Calculations on La2Ni3CuSb4 (space group P-4m2) with r2SCAN yield an absorption cross section per particle volume (C_abs/V) for a small sphere immersed in water, 400 to 700 nm of 16 μm²/μm³ and an absorption cross section per particle volume (C_abs/V) for a small sphere immersed in water, 700 to 1350 nm of 6.8 μm²/μm³.
Calculations on Ca3SnSe4 (space group P4/mmm) with r2SCAN+rVV10 shifted to the HSE06 gap yield a n(0) of 3.25, an electronic part of the relative permittivity (εel) of 10.6, a n at 589 nm of 3.43, a double refraction at long wavelengths of 0.891, a birefringence at a wavelength of 589 nm of 0.845 and a direct absorption onset at α = 1 μm⁻¹ of 0.65 eV.
With r2SCAN+U, we obtain for MnGaAlO4 (space group Cmcm) a convex hull distance ΔE_hull of 106 meV atom⁻¹ and a mass density of 4.54 g/cm³.
Calculations on Sc4RhAg3 (space group P4/mmm) with r2SCAN yield an ε1 at 633 nm of -2.5 and an imaginary part of the dielectric constant at a wavelength of 633 nm of 6.8.